DFT results

DFT-r2SCAN run on fluorite-type PtIn2 finished: bulk resistivity at room temperature = 6 micro-ohm cm
DFT-r2SCAN run on tetragonal Sc2O (I4_1/amd) finished: bulk resistivity at room temperature = 53 micro-ohm cm
DFT-PBEsol run on cubic Li2InGa (F-43m) finished: bulk resistivity at room temperature = 42 micro-ohm cm
DFT-PBEsol run on orthorhombic Li2Pt2H3 (Pmmm) finished: bulk resistivity at room temperature = 4 micro-ohm cm
DFT-r2SCAN run on tetragonal ZrIn2 (I4_1/amd) finished: bulk resistivity at room temperature = 24 micro-ohm cm
DFT-r2SCAN run on rocksalt ScSb finished: bulk resistivity at room temperature = 17 micro-ohm cm
DFT-r2SCAN run on hexagonal Zr3Re3Si2P (P-62m) finished: bulk resistivity at room temperature = 37 micro-ohm cm
DFT-r2SCAN run on hexagonal BaCd5 (P6/mmm) finished: bulk resistivity at room temperature = 25 micro-ohm cm
DFT-r2SCAN run on tetragonal ZrTl (P4/mmm) finished: bulk resistivity at room temperature = 15 micro-ohm cm
DFT-r2SCAN run on tetragonal ZrPd2 (I4/mmm) finished: bulk resistivity at room temperature = 16 micro-ohm cm
DFT-PBEsol run on MoSi2-type Ti2Zn finished: bulk resistivity at room temperature = 46 micro-ohm cm
DFT-r2SCAN run on hexagonal YRhGeH2 (P6_3/mmc) finished: bulk resistivity at room temperature = 39 micro-ohm cm
DFT-r2SCAN run on La3AlBr3 (Pm-3m) finished: bulk resistivity at room temperature = 32 micro-ohm cm
DFT-r2SCAN run on cubic ScMgPdAl (F-43m) finished: bulk resistivity at room temperature = 34 micro-ohm cm
DFT-PBEsol run on KRh2B2 (I4/mmm) finished: bulk resistivity at room temperature = 21 micro-ohm cm
DFT-PBEsol run on tetragonal CaCo2Si2 (I4/mmm) finished: bulk resistivity at room temperature = 12 micro-ohm cm